trigonal Ge$_{7}$SiSn$_{4}$ [P3m1, #156] was studied in optB88-vdW (remark: doubtful: it includes the strain energy of another functional's geometry), where its formation energy equals 0.13 eV/atom.
Cd3SSeTe [Cc] was studied in PBE+D3(BJ), where its formation energy equals -0.51 eV/atom.